Formula, Symmetry, Case, Theory, Remark, Result
β-Si3N4(0001) with 6.0 OH and 6.0 NH per nm², -, "surface O atom (bonded to H and Si, and to Ga of the adsorbate; accepting an H bond from N, donating an H bond to N; 0.1 Å below the adsorbate-free surface's top heavy atom) beside intact adsorbed GaMe3, coverage 0.67 per nm²", r2SCAN+rVV10, "the surface is metastable, as it has a lower form", r(O-H) 1.00 angstrom; r(O-Si) 1.65 angstrom; r(O_surf–Ga_ads) 2.20 angstrom; H···A hydrogen-bond length (accepted from N) 2.25 angstrom; H···N distance of the donated hydrogen bond 1.77 angstrom
Al3O3N (amorphous), -, "reaction Al-O + HBr → Al-Br + H-O of one molecule with one Al-O bond, at one 1.93 Å bond picked for a low product, with the attacked Al bonded to 5 O, and the leaving O to 3 Al at angles of 113° and 124° to the bond", PBE0-D3(BJ) on r2SCAN+rVV10 geometries, a learned potential made the glass; the molecule falls apart with no barrier, calculated zone-centre energy gap of the cell at the product geometry 5.84 eV
RhSi, Pnma, tantalum substituting for rhodium, r²SCAN, not checked against measurements; may not be converged with the cell's size, dissolution energy of Ta with elemental bulk Ta and Rh as reference states 2.01 eV
hydroxylated alpha-phase Al2O3 (0001) with 15.3 × 10¹⁴ bridging OH groups per cm², -, "Br atom (bonded to Ga; accepting 2 H bonds from O; one of 3 alike) of intact adsorbed GaBr3, coverage 0.73 per nm²", HSE06 ΔSCF on r2SCAN+rVV10 geometries, "its lab check passed, but had no case like this", "Br 3d5/2 core ionization energy (relative to the vacuum level of the surface with no adsorbate, calibrated using one experimental peak) 73.90 eV"
4H-SiC, P63mc, "vanadium substituting for silicon neighboring beryllium substituting for silicon, 4H polytype, charge -2, spin 1/2, on the hexagonal site of Si and the quasi-cubic site of Si, about Cs symmetry, nucleus: C with 3 Si at 1.85 to 1.88 Å and 1 V at 1.98 Å, 1.98 Å from the atom with the most spin, mean of 2 alike", HSE06, -, smallest-magnitude principal component of the carbon-13 HFC tensor -13.5 MHz; intermediate-magnitude principal value of the ¹³C hyperfine tensor -16.6 MHz; largest-magnitude principal value of the ¹³C hyperfine tensor -17.1 MHz; core-polarization contribution to the ¹³C isotropic hyperfine coupling constant 2.81 MHz
monoclinic HfO2, P21/c, "calcium substituting for hafnium neighboring carbon substituting for oxygen, in its lowest form at each charge", DD-r2SCAN, not checked against measurements, defect relaxation volume for q = 0 11.4 Å3
amorphous In-Ga-O with In:Ga = 2:1, -, "O atom (bonded to 3 In; 3.33 Å from the defect) at an O vacancy holding two H (charge 0; as two H on metals; the missing O was bonded to 4 In; nearest metals In at 2.2 Å, In at 2.2 Å, In at 2.3 Å, In at 2.4 Å and Ga at 3.7 Å)", LAK on r2SCAN geometries, such values missed their lab check; a learned potential made the glass, NQCC C_Q for ¹⁷O 3.87 MHz
gaseous TiCl3(OiPr), -, name: trichloro(isopropoxo)titanium, binary-encounter-Bethe (BEB) theory on Hartree-Fock orbitals with an ωB97M-V threshold, not checked against measurements, total electron-impact ionization cross section at 12 eV 0.194 Å²; total electron-impact ionization cross section at 15 eV 1.72 Å²
T-phase (P42/nmc) HfO2 (101) film with 6 layers of metal ions and vacuum on both sides, -, "indexed on a 3.6 × 3.6 × 5.2 Å cell, with 2 H2O taken up on each face, doped with 1 Ti for Hf per 45 Å² cell, dopants in the outermost cation layer at the face with the lower vacuum level before doping", PBEsol on r2SCAN+rVV10 geometries, not checked against measurements; includes the doped film's leaving its phase; sensitive to the arrangement of H, dopant-induced change in the vacuum energy difference across the slab (surface with higher E_vac before doping minus the opposite surface) 1.51 eV
an O vacancy with added SH near the interface of amorphous HfO2 on amorphous In2O3, -, 0.6 Å into the amorphous In2O3 from interface 1, HISS, one site in one model; a metastable level in HSE06; the glass itself may hold the carrier; the passivant doesn't stay bonded at the defect; includes a wider rearrangement of the stack; its depth differs with its charge; the same calculation in HSE06 missed its lab check, thermodynamic transition level ε(+5/+4) relative to the valence band maximum of amorphous In2O3 2.78 eV; thermodynamic transition level ε(+4/+3) relative to the valence band maximum of amorphous In2O3 0.91 eV
the reaction cyclo[C(C(CH2)(CH3))CHCHC(CH3)(O)CHCH]* → cyclo[C(C(CH)(CH3))CHCHC(CH3)(O)CHCH]* + H* on Ru(10-11), -, -, harmonic transition-state theory on RPBE//rev-vdW-DF2, -, "log10(k_rev/s⁻¹) at 300 °C, per site at unit coverages 4.9"
surface reaction Al(CH3)3Cl(ads) + Rh(PF3)2(ads) → Rh(CH3)(PF3)2(ads) + Al(CH3)2Cl(ads) on Rh(100), -, -, harmonic transition-state theory on rev-vdW-DF2, "this method missed its lab check on barriers; a bond is so stretched that an adsorbate may be little more than its pieces; only an estimate, as no saddle converged", "log10(k_rev/s⁻¹) at 300 °C, per site at unit coverages -2.3"
cubic Y2O3, Ia-3, "antimony substituting for yttrium, on the Y site with 6 O neighbours at a mean 2.28 Å, net spin 1 μB at charge -3 and 0 μB at charge -4", HSE06 + one-dimensional multiphonon theory, "it has rearranged away from the named sites; one charge is never the lowest (negative U); the same atoms are lower as another defect; the repulsion is overstated; such values missed their lab check badly, and real capture can be far faster", "electron capture cross-section σn at 300 K via direct multiphonon emission, defect charge q = -3 before capture 1.5e-20 cm²; electron capture cross-section σn at 150 K via direct multiphonon emission, defect charge q = -3 before capture 3.8e-22 cm²; electron capture cross-section σn at 450 K via direct multiphonon emission, defect charge q = -3 before capture 8.4e-20 cm²; nonradiative electron capture coefficient at 300 K, direct multiphonon emission, for a center initially in charge state -3 2.5e-13 cm³/s; Eσ for electron capture near 300 K, initial charge state q = -3 0.12 eV"
WO3, P21/c, "bromine substituting for oxygen, on the 4e site with 2 W neighbours at a mean 1.97 Å, in the growth that favours it most, with chemical potentials relative to the elements of -1.08 eV for Br and -2.3 eV for O", r2SCAN with HSE06 band edges + a hydrogenic model with r2SCAN's band mass, not checked against measurements, formation energy at the VBM for charge state 0 2.58 eV
amorphous In-Zn-O with In:Zn = 5:1, -, "O atom (of a hydroxyl; neighbours Zn at 2.04 Å (which has 4 O), In at 2.25 Å (6 O), In at 2.37 Å (6 O); H at 0.969 Å; 0.97 Å from the defect) at interstitial H (charge +1; as a hydroxyl; nearest metals Zn at 2.3 Å, Zn at 2.3 Å, In at 2.5 Å, In at 2.6 Å and In at 2.7 Å)", LAK with a full core hole on r2SCAN geometries, such values missed their lab check; a learned potential made the glass, "ΔE_onset (O K-edge XAS, relative to the same atom without the defect) 1.82 eV; O K-edge XANES centroid shift (same atom, with defect minus without) 0.89 eV"
AlN, -, "lithium substituting for aluminum neighboring germanium substituting for aluminum, charge 0, spin 1/2, about Cs symmetry, nucleus: Al with 4 N at 1.89 to 1.90 Å, 2.82 Å from the atom with the most spin", r2SCAN on HSE06 geometries, the isotropic part lacks core polarization, ²⁷Al isotropic hyperfine coupling constant 6.51 MHz; ²⁷Al dipolar hyperfine coupling b (A∥ = a_iso + 2b) 0.36 MHz